{"compound": "amorphous indium gallium oxide with an atomic In:Ga ratio of 1:2", "system": "O vacancy holding one H (charge 0; as H on metal; the missing O was bonded to 3 Ga; nearest metals Ga at 1.6 Å, Ga at 2.2 Å, Ga at 2.6 Å, Ga at 2.8 Å and Ga at 3.1 Å)", "method": "r²SCAN", "remark": "not checked against measurements; a learned potential made the glass; this form is never the stable one in HSE06", "standard deviation of the whole ESR pattern from In, Ga and H hyperfine splittings [mT]": 196.2, "standard deviation of the whole ESR pattern from In, Ga and H hyperfine splittings (without the nucleus that adds most) [mT]": 56.6, "participation ratio of the spin (as a share of a cell of about 180 atoms)": 0.043}
{"compound": "amorphous In-Ga-Zn oxide (In:Ga:Zn = 3:1:1)", "system": "O vacancy with one H 2.2 Å away (charge 0; as H on metal; the missing O was bonded to 2 In and 1 Ga; the metals nearest to the vacant site are In at 1.7 Å, Ga at 1.9 Å, In at 2.9 Å, Zn at 3.2 Å and In at 3.4 Å)", "method": "LAK on r2SCAN geometries", "remark": "not checked against measurements; a learned potential made the glass; it may ionize in a larger cell; this form is never the stable one in HSE06", "standard deviation of the whole ESR pattern from In, Ga and H hyperfine splittings [mT]": 127.1, "standard deviation of the whole ESR pattern from In, Ga and H hyperfine splittings (without the nucleus that adds most) [mT]": 52.0, "participation ratio of the spin (as a share of a cell of about 170 atoms)": 0.058}